Computed values

formula, case, theory, remark, "ICOHP(Cl-Zn), mean for added Cl bonded to 1 Zn [eV]", "mean ICOBI per Cl–Zn bond, added Cl with 1 Zn neighbors"
"OH-terminated amorphous InGaZnO₄ (restructured, HCl uptake of 5.2 molecules nm⁻²)", A = 1.16 nm² per surface cell, r2SCAN+rVV10, "a rebuilt layer, which a real surface needn't reach; from a provisional projection; one patch of a glass that a learned potential made", -2.36, 0.35